DFT results

(101) surface of α-cristobalite SiO2 with 4.9 Q³ silanols/nm², band of the Si-O stretch of O bonded to Hf and Si (mixed with the Hf-O stretch of O bonded to Hf and Si; one mode per cell) at the reacting site after the step O-HfCl(OH)2* + H2O → O-Hf(OH)3* + HCl (earlier: HfCl4 binds at O-H and loses Cl as HCl, then H2O replaces the grafted group's Cl with OH, releasing HCl (twice)), simulation cell of 1.6 nm²; r2SCAN+rVV10 (remark: such values missed their lab check in r2SCAN+rVV10; the product may have lower forms); harmonic frequency ω: 1050 cm⁻¹; harmonic wavenumber ν̃ of the deuterated analogue (D instead of H): 1046 cm⁻¹